Compound, System, Functional, Remark, "Log10 of the reaction probability per collision from the gas (300 °C, if the layer doesn't block it)"
adsorbed Ru(acac)2(CO)2 → adsorbed Ru(CH3C(O)CHC(CH2)O)(acac)(CO)2 + adsorbed H on Ru(0001) pre-covered by C2H5 at 4.4 nm⁻², "1.59 nm² cell, acac: acetylacetonate", harmonic transition-state theory on r2SCAN+rVV10//rev-vdW-DF2, "the same calculation in rev-vdW-DF2 missed its lab check on clean surfaces' barriers; the layer rearranges into a higher form than its reference, and a lower one may exist; the search may have missed a lower arrangement of the layer; any barrier to entering the layer is left out; may be too fast, as any rise to the separated fragments isn't counted", 0.0
the reaction Rh(CH2CHCHCH2)(Cp)* → Rh(CH2CHCHCH)(Cp)* + H* on Rh(111) precovered with 12.7 H per nm², 1.57 nm² cell, harmonic transition-state theory on RPBE//rev-vdW-DF2, "may be too fast, as any rise to the separated fragments isn't counted", -20.0
the reaction MoHCp(CO)3* → MoCp(CO)3* + H* on Mo(110) precovered with 9.1 NH per nm², 1.75 nm² cell, harmonic transition-state theory on rev-vdW-DF2, "this method missed its lab check on clean surfaces' barriers; the layer has a lower arrangement that the search missed; no saddle was found on the path; may be too fast, as any rise to the separated fragments isn't counted", 0.0
reaction Ir(EtCp)(cod)* → Ir(EtCp)* + cod* on Ir(111) precovered with 5.6 NH per nm², "1.61 nm² cell, cod: 1,5-cyclooctadiene", harmonic transition-state theory on RPBE//rev-vdW-DF2, "the layer has a lower arrangement that the search missed; the search may have missed a lower arrangement of the layer; the path may rise further; only an estimate, as no saddle converged; may be too fast, as any rise to the separated fragments isn't counted; DFT didn't follow the whole path", -29.9